Computed values

r2SCAN+rVV10 with HSE06 band edges gives Sb on Sn's site in Ca5Sn2As6 (space group Pbam) (in the growth that favours it most) a defect formation energy with E_F halfway between the VBM and CBM of 0.76 eV.

r2SCAN with HSE06 band edges predicts that C on O's site in MgTeO4 (space group P2/c) (site 4g at 0.28 0.4 0.07, in equilibrium with the phases into which the crystal would decompose) has a defect formation energy with E_F halfway between the VBM and CBM of 6.44 eV.

PBE0 predicts that a Sr–W defect pair (Sr_Hf–W_Hf) in monoclinic HfO₂ (space group P2₁/c, No. 14) (remark: the host may rearrange around Sr_Hf–W_Hf(+2)) has an E(2+/0) - E_VBM of 1.17 eV.

PBE0 gives a vacancy on the Y sublattice in cubic Y₂O₃ (space group Ia-3, No. 206) an E(0/3−) - E_VBM of 2.18 eV.

DFT-r2SCAN gives a random alloy of Cu2CdSnSe0.417S3.583 (space group I-42m) a mean nearest-neighbor Cu–Se bond distance of 2.45 Å, a mean nearest-neighbor Cu–S bond distance of 2.31 Å, a mean nearest-neighbor Cd–Se bond distance of 2.63 Å, a mean nearest-neighbor Cd–S bond distance of 2.55 Å, a mean nearest-neighbor Sn–Se bond distance of 2.54 Å and a mean nearest-neighbor Sn–S bond distance of 2.44 Å.

DFT-r2SCAN predicts that monoclinic Ba₈Rh₂Au₃ (space group C2/m, No. 12) has an E_form of -0.46 eV atom⁻¹.

DFT-HSE06 gives a Si–O defect pair (Si_C–Oᵢ) in 4H-SiC (space group P6₃mc, No. 186) (remark: the host may rearrange around Si_C–O_i(+4); Si_C–O_i(+4) may not be converged) an E(4+/2+) - E_VBM of 0.25 eV and an E_CBM - E(4+/2+) of 2.89 eV.

DFT-r2SCAN predicts that a neutral vacancy on the Ba sublattice in barium tetragermanate-type BaSi₄O₉ (space group P321, No. 150) (in the barium-rich limit) has an energy of formation with atoms fixed at their unrelaxed positions of 12.26 eV.

r2SCAN with HSE06 band edges gives Al on Mg's site in MgGeN2 (space group Cm) (site 2a at 0 0 0, in equilibrium with the phases into which the crystal would decompose) a defect formation energy with E_F halfway between the VBM and CBM of 0.18 eV.

DFT-r2SCAN predicts that the dilute limit of Mn doping in luberoite (Pt₅Se₄) (remark: it replaces Pt) has a dissolution enthalpy under solute-saturated conditions of 0.78 eV, a volume change of 1.0 Å³ per solute atom and a μ_solute of 3.7 μ_B.

DFT-r2SCAN gives the (101) surface of NiPd2 (space group I4/mmm) (ending in Pd over Pd and, on the other side, ending in Ni over Pd) a mean E_surf of 1.83 J/m2 and an average isotropic surface stress (positive = tensile) of 1.7 N/m.

DFT-r2SCAN predicts that a self-trapped hole in BaAlNbO5 (space group C2/c) has an E_ST of 0.91 eV, a height of the level above the top of the valence band of 2.42 eV, a lattice distortion energy of 1.51 eV and a hopping barrier of 0.47 eV.

DFT-r2SCAN predicts that a cubic Ca₃GaO(100) slab (space group Pm-3m, No. 221) (Ca₂O-terminated, with CaGa beneath) has an electron work function of 2.39 eV.

DFT-HSE06 gives a N atom occupying a S lattice site in tetragonal AgCuHgSiS₄ (space group I-4, No. 82) (remark: further charges may be stable) an E(0/−) - E_VBM of 0.61 eV and an E_CBM - E(0/−) of 0.85 eV.

DFT-r2SCAN predicts that the (101) surface of Ba2RhO4 (space group I4/mmm) (ending in O over Ba and, on the other side, ending in Ba over O) has a mean E_surf of 1.16 J/m2 and an average isotropic surface stress (positive = tensile) of 1.6 N/m.

r2SCAN with HSE06 band edges predicts that a Ti atom occupying a Nb lattice site in monoclinic ZnZrNb₂O₈ (space group P2, No. 3) (1c position, (x, y, z) = (0.5, 0.52, 0)) has an emission linewidth at 300 K for electron capture by the 0 charge state of 0.62 eV.

DFT-r2SCAN predicts that a monoclinic BaPt₂Ga₂(001) slab (space group P2₁/c, No. 14) (terminated by a half-occupied layer of Ba, with Pt beneath) has an electron work function of 2.56 eV.

r2SCAN with HSE06 band edges predicts that F on O's site in Sn3GeO8 (space group Immm) (site 8m at 0.27 0 0.19) has an E(+/0) - E_VBM of 2.85 eV and an E_CBM - E(+/0) of 0.02 eV.

r2SCAN+rVV10 with HSE06 band edges gives a vacancy on the Se sublattice in rhombohedral Mg₄TeSe₃ (space group R3m, No. 160) (3a site at x = 0, y = 0, z = 0.55, growth conditions giving the lowest defect formation energy) (remark: further charges may be stable) a formation energy in the +2 charge state with the Fermi level at the valence band maximum of -0.42 eV, a formation energy in the +1 charge state with the Fermi level at the valence band maximum of 0.74 eV, a formation energy in the 0 charge state with the Fermi level at the valence band maximum of 1.71 eV, a formation energy in the -1 charge state with the Fermi level at the valence band maximum of 4.25 eV and a formation energy in the -2 charge state with the Fermi level at the valence band maximum of 7.42 eV.

DFT-r2SCAN predicts that the (10-11) surface of IrO3 (space group P6322) (ending in half a plane of O over O, O and Ir) has a surface energy of 1.20 J/m2.

DFT-r2SCAN predicts that the dilute limit of Cu doping in cubic Ti₃NbN₄ (space group Pm-3m, No. 221) (remark: it replaces Nb) has a dissolution enthalpy under solute-saturated conditions of 1.20 eV and a volume change of -1.9 Å³ per solute atom.

DFT-r2SCAN predicts that an orthorhombic CsCu₅Se₃(001) slab (space group Pmma, No. 51) (Cs-terminated, with 2 Se beneath, from the bulk band edges) has a VBM depth below vacuum of 2.12 eV.

r2SCAN+rVV10 predicts that a rhombohedral AgInTeSe(10-11) slab (space group R3m, No. 160) (Se-terminated, with In beneath) has an electron work function of 5.99 eV.

DFT-HSE06 predicts that a Ti atom occupying a Li lattice site in LiNbO3-type LiTaO₃ has an E(3+/2+) - E_VBM of 3.62 eV, an E_CBM - E(3+/2+) of 1.78 eV, an E(2+/+) - E_VBM of 4.66 eV and an E_CBM - E(2+/+) of 0.74 eV.